Simulation summary

* ScRhCu2 in P4/mmm: DFT (PBEsol) volume 14 Å³/atom
* KZnAuSe₂ in Cmme: r²SCAN+D3(BJ) volume 26 Å³/atom
* Co₂NbSi₂ in I4/mmm, (100) biaxial strain, ε = +2.4%: mBEEF volume 13 Å³/atom
* TiCo₂Pt in P4/mmm, (001) biaxial strain, ε = -2.25%: mBEEF (remark: doubtful) volume 13 Å³/atom